r2SCAN run on ordered W₀.₇₅Mo₀.₂₅Cr in P4/mmm, #123 finished: mean Bader charge on tungsten atoms = -0.26 e, mean Bader charge on molybdenum atoms = -0.13 e, mean Bader charge on chromium atoms = 0.23 e
r2SCAN run on Mg₈PdAg₂ in C2/m, #12 finished: mean Bader charge on magnesium atoms = 1.39 e, mean Bader charge on palladium atoms = -4.34 e, mean Bader charge on silver atoms = -3.40 e
r2SCAN run on CoPd₁₂Au₃ in P4/mmm, #123 finished: mean Bader charge on cobalt atoms = 0.62 e, mean Bader charge on palladium atoms = -0.01 e, mean Bader charge on gold atoms = -0.16 e
r²SCAN+U+rVV10 run on Fe₇Sb₁₀O₁₈Cl₈ in P1̄, #2 finished: mean Bader charge on iron atoms = 1.45 e, mean Bader charge on antimony atoms = 1.95 e, mean Bader charge on oxygen atoms = -1.31 e, mean Bader charge on chlorine atoms = -0.74 e
r2SCAN run on NbW₆Mo in P4/mmm, #123 finished: mean Bader charge on niobium atoms = 0.84 e, mean Bader charge on tungsten atoms = -0.17 e, mean Bader charge on molybdenum atoms = 0.16 e
r2SCAN run on NaNbS₆ in Cc, #9 finished: mean Bader charge on sodium atoms = 0.88 e, mean Bader charge on niobium atoms = 1.90 e, mean Bader charge on sulfur atoms = -0.46 e
r2SCAN run on IrCuAg in P4/nmm, #129 finished: mean Bader charge on iridium atoms = -0.16 e, mean Bader charge on copper atoms = 0.20 e, mean Bader charge on silver atoms = -0.05 e
r²SCAN+rVV10 run on olivine-type Mg₂SnSe₄ finished: mean Bader charge on magnesium atoms = 1.68 e, mean Bader charge on tin atoms = 1.30 e, mean Bader charge on selenium atoms = -1.16 e
r2SCAN run on NbW2B4 in Immm finished: mean Bader charge on niobium atoms = 1.45 e, mean Bader charge on tungsten atoms = 0.80 e, mean Bader charge on boron atoms = -0.76 e
r2SCAN run on magnesium selenite (MgSeO₃) in Pnma, #62 finished: mean Bader charge on magnesium atoms = 1.78 e, mean Bader charge on selenium atoms = 2.12 e, mean Bader charge on oxygen atoms = -1.30 e
r2SCAN run on TiVZn₆ in P6̄m2, #187 finished: mean Bader charge on titanium atoms = 1.23 e, mean Bader charge on vanadium atoms = 0.87 e, mean Bader charge on zinc atoms = -0.35 e
r2SCAN run on VFe₄Rh in F4̄3m, #216 finished: mean Bader charge on vanadium atoms = 1.08 e, mean Bader charge on iron atoms = -0.07 e, mean Bader charge on rhodium atoms = -0.79 e
r2SCAN run on La₈IrPd₂ in C2/m, #12 finished: mean Bader charge on lanthanum atoms = 0.71 e, mean Bader charge on iridium atoms = -2.03 e, mean Bader charge on palladium atoms = -1.83 e
r2SCAN run on Sc₄W₂Al₃C₃ in C2/c, #15 finished: mean Bader charge on scandium atoms = 1.57 e, mean Bader charge on tungsten atoms = 0.45 e, mean Bader charge on aluminum atoms = -0.50 e, mean Bader charge on carbon atoms = -1.88 e
r2SCAN run on calcium metagermanate (CaGeO₃) in C2/c, #15 finished: mean Bader charge on calcium atoms = 1.62 e, mean Bader charge on germanium atoms = 2.44 e, mean Bader charge on oxygen atoms = -1.36 e
r2SCAN run on silver indium tungstate (AgInW₂O₈) in C2/c, #15 finished: mean Bader charge on silver atoms = 0.80 e, mean Bader charge on indium atoms = 2.08 e, mean Bader charge on tungsten atoms = 3.10 e, mean Bader charge on oxygen atoms = -1.13 e
r²SCAN+rVV10 run on MgPSe2S in C2/m finished: mean Bader charge on magnesium atoms = 1.68 e, mean Bader charge on phosphorus atoms = 0.70 e, mean Bader charge on selenium atoms = -0.69 e, mean Bader charge on sulfur atoms = -1.00 e
r2SCAN run on Cs2B2S3O13 in P21/c finished: mean Bader charge on cesium atoms = 0.94 e, mean Bader charge on boron atoms = 2.45 e, mean Bader charge on sulfur atoms = 4.05 e, mean Bader charge on oxygen atoms = -1.46 e
r2SCAN run on Y₂Pd₃AlSi₄ in P4̄m2, #115 finished: mean Bader charge on yttrium atoms = 1.75 e, mean Bader charge on palladium atoms = -1.29 e, mean Bader charge on aluminum atoms = 1.82 e, mean Bader charge on silicon atoms = -0.36 e
r2SCAN run on Ti₂Ir₃In in P4/mmm, #123 finished: mean Bader charge on titanium atoms = 1.58 e, mean Bader charge on iridium atoms = -1.29 e, mean Bader charge on indium atoms = 0.72 e
r²SCAN+rVV10 run on C₁₃H₁₂N₂O₂ in Cc, #9 finished: mean Bader charge on carbon atoms = 0.29 e, mean Bader charge on hydrogen atoms = 0.11 e, mean Bader charge on oxygen atoms = -1.23 e, mean Bader charge on nitrogen atoms = -1.30 e
r2SCAN run on BaCuGaF₆ in C2, #5 finished: mean Bader charge on barium atoms = 1.77 e, mean Bader charge on copper atoms = 0.80 e, mean Bader charge on gallium atoms = 2.19 e, mean Bader charge on fluorine atoms = -0.79 e
r2SCAN run on YSc₂AlO in P4/mmm, #123 finished: mean Bader charge on yttrium atoms = 1.33 e, mean Bader charge on scandium atoms = 1.28 e, mean Bader charge on aluminum atoms = -2.28 e, mean Bader charge on oxygen atoms = -1.60 e
r2SCAN run on SrPd₂B₂C in I4/mmm, #139 finished: mean Bader charge on strontium atoms = 1.44 e, mean Bader charge on palladium atoms = -0.33 e, mean Bader charge on boron atoms = 0.82 e, mean Bader charge on carbon atoms = -2.43 e
r2SCAN run on BaRu₄As₁₂ in Im3̄, #204 finished: mean Bader charge on barium atoms = 1.30 e, mean Bader charge on ruthenium atoms = -0.05 e, mean Bader charge on arsenic atoms = -0.09 e
r²SCAN+rVV10 run on platinum monobromide (PtBr) in R3̄m, #166 finished: mean Bader charge on platinum atoms = 0.22 e, mean Bader charge on bromine atoms = -0.22 e
r2SCAN run on K₃Na₂LiTeO₆ in Cc, #9 finished: mean Bader charge on potassium atoms = 0.83 e, mean Bader charge on sodium atoms = 0.86 e, mean Bader charge on lithium atoms = 0.88 e, mean Bader charge on tellurium atoms = 3.31 e, mean Bader charge on oxygen atoms = -1.40 e
r2SCAN run on La₂RuIr₃Ge₄ in P4̄m2, #115 finished: mean Bader charge on lanthanum atoms = 1.64 e, mean Bader charge on ruthenium atoms = -0.47 e, mean Bader charge on iridium atoms = -1.21 e, mean Bader charge on germanium atoms = 0.21 e
r2SCAN run on ordered Ta₀.₅Nb₀.₅Mo in F4̄3m, #216 finished: mean Bader charge on tantalum atoms = 0.27 e, mean Bader charge on niobium atoms = 0.41 e, mean Bader charge on molybdenum atoms = -0.34 e
r²SCAN+rVV10 run on CdAl2Te2Se2 in P1 finished: mean Bader charge on cadmium atoms = 0.70 e, mean Bader charge on aluminum atoms = 2.11 e, mean Bader charge on tellurium atoms = -1.14 e, mean Bader charge on selenium atoms = -1.32 e
r2SCAN run on ScCuZn3 in P21/m finished: mean Bader charge on scandium atoms = 1.53 e, mean Bader charge on copper atoms = -0.35 e, mean Bader charge on zinc atoms = -0.39 e
r2SCAN run on Al₅C₃N in P6₃mc, #186 finished: mean Bader charge on aluminum atoms = 2.40 e, mean Bader charge on carbon atoms = -3.17 e, mean Bader charge on nitrogen atoms = -2.48 e